Computed values

At the DSH level, Cs2InH5 (space group P4/mmm) (+2% uniaxial deformation along [110], cell otherwise fixed) shows a computed Eg of 3.75 eV. At the vdW-DF-C09 level, LaTaN2O (space group Fmmm) ((100) in-plane biaxial strain of +1.5%) shows a computed Eg of 0.65 eV. Measurements on unstrained LaTaN2O (perovskite) find an optical gap of 2.0 eV (powder, from absorption onset wavelength, diffuse reflectance).